First-principles data

When Hg1 S4 Sb2 in #12 is calculated with r2SCAN, the CBM effective mass is 0.40 mₑ.

When MoPtS2Te2 in P3m1 is calculated with r2SCAN+rVV10 (remark: without LO-TO splitting), the maximum zone-center phonon frequency (no LO-TO splitting) is 280 1/cm.

We ran PET-OMat-S (machine-learned potential) on C1 Cr1 Fe2 Sn1 in #123 (+1.5% uniaxial strain along [001]) and found that its ΔE vs. the undeformed cell is 2.208 meV atom⁻¹ and its uniaxial tensile stress (negative in compression) is 3.936 GPa.

We ran r2SCAN on Rh2 Sc3 Zn1 in #123 and found that its c33 is 159.5 GPa, its c44 is 58.18 GPa, its polycrystalline Poisson's ratio ν (Hill average) is 0.300, its speed of sound (longitudinal, polycrystalline) is 5.366 km s⁻¹, its transverse sound velocity v_t of the polycrystalline aggregate is 2.869 km s⁻¹ and its Debye temperature from elastic constants is 369.6 K.

We ran MACE-MPA-0 (machine-learned potential) on Ge3 O16 Sn1 Zn8 in #8 and found that its B_0 is 147 GPa.

We ran PBEsol on B2 Ga1 N1 Sb2 in #156 and found that its frequency of the lowest Γ-point optical mode (negative values denote imaginary frequencies) is 68.91 1/cm.

When SrPbCdO2Br2 in Cm is calculated with r2SCAN+rVV10, the formation enthalpy is -1.90 eV atom⁻¹.

When Ba1 Sr4 in #166 is calculated with PBEsol (remark: doubtful), the ρ(300 K) is 47.5 μΩ-cm.

When B8 Mn3 W1 in #69 is calculated with HISS, the density of electronic states g(E) within roughly 0.4 eV on either side of the Fermi level is 0.140 states/eV per atom, the spin polarisation near the Fermi level is 22.46 % and the largest local spin magnetic moment μ_spin is 4.098 μ_B.

We ran PBEsol on Rb2AuCuS2 in C2/m and found that its formation enthalpy is -0.74 eV atom⁻¹.

We ran PET-OMat-S (machine-learned potential) on Ga1 N3 Sc1 Y1 in #156 (+1% uniaxial strain along [1-100]) and found that its volume per atom is 12.0 Å3/atom.

We ran PET-OMat-S (machine-learned potential) on Ag1 Hf1 Mo1 Ti1 in #99 and found that its volume per atom is 18.0 Å3/atom.

We ran PBEsol on Ga1 Hf1 Ta1 Zn1 in #119 and found that its B_0 is 148 GPa.

When Lu1 O6 Sc2 Sn3 in #12 is calculated with r2SCAN, the formation enthalpy is -2.63 eV atom⁻¹.

We ran r2SCAN on Sr4N2Se in Cmcm and found that its frequency of the lowest Γ-point optical mode (negative values denote imaginary frequencies) is 37.49 1/cm.

When Al1 Ga1 N2 Y6 in #225 (+6.75% shear strain between [110] and [001]) is calculated with HISS, the frequency of the lowest Γ-point optical mode (negative values denote imaginary frequencies) is 43.29 1/cm.